Simulation summary

When Cd3Zn3SeTe5 in P3m1, trigonal (uniaxial strain ∥ [0001]: +2%) is calculated with HSE06, the volume per atom is 31 Å³ per atom.